| crystal | symmetry | system | functional | result |
|---|---|---|---|---|
| ErAgIn | P-62m | - | WC | N(E) within ~0.2 eV of EF 6.194 states/eV per atom; near-EF spin polarization -88.48 %; maximum spin magnetic moment on a single atom 2.457 μB |
| Ti3Se2Te4 | P-6m2, hexagonal | - | v2-sregTM | N(E) within ~0.2 eV of EF 0.516 states/eV per atom |
| Cu6In2SnSb | P-6m2, hexagonal | - | r2SCAN-L | N(E) within ~0.2 eV of EF 0.339 states/eV per atom |
| CaCoNiGa2 | P4_2/mmc, tetragonal | with the lattice vectors of CaCoNiSi2 | v2-sregTM | N(E) within ~0.2 eV of EF 0.504 states/eV per atom |